Simulation summary

| Compound | Case | Functional | Remark | Lower bound on log10 of the ratio of uptake rates, Ru(0001) to Al<sub>2</sub>O<sub>3</sub>, at 150 °C | Upper limit of the common logarithm of the uptake rate on Ru(0001) divided by that on Al<sub>2</sub>O<sub>3</sub>, 150 °C |
|---|---|---|---|---|---|
| clean Ru(0001) surface versus an a-Al<sub>2</sub>O<sub>3</sub> surface with 7.2 OH groups per nm² | initial uptake of trimethylaluminium after the inhibitor acetic acid (100 Pa; a layer with a one-molecule gap in each cell wherever it stays), precursor gas at 10 Pa | transition-state theory on r²SCAN+rVV10 (no better than guessing on published processes) | this method missed its lab check on sticking probabilities; first steps on ideal surfaces, not a film's selectivity; one patch of a glass that a learned potential made; the limits are for a further step that takes 1 s or no time; the slab has a lower form; this approach missed its lab check on selectivity; uptake on Al2O3 is rough; uptake on Ru(0001) is rough | -0.1 | 2.3 |